Simulation summary

Formula & Space group & Case & Functional & Remark & Result \\
\hline
BaCaHf$_{2}$O$_{6}$ & P4/mmm & - & r2SCAN & without LO-TO splitting & top zone-centre optical mode 816 cm⁻¹ \\
double perovskite Pb$_2$MgTeO$_6$ & Fm$\bar{3}$m & +1.5% biaxial (001) strain at constant perpendicular cell length & PET-OMAD-S (machine-learned potential) & - & strain energy E$_s$ 5.159 meV atom⁻¹; average in-plane stress (σ$_{xx}$ + σ$_{yy}$)/2 (tensile > 0) 4.056 GPa \\
GaAlNSb & R3m & - & LDA & doubtful & ⟨v$_F$⟩ 11.40 10⁵ m/s \\
VCu$_2$OF$_4$ & Cmcm & - & PBE+U & - & net magnetic moment μ 0.12 μB per atom \\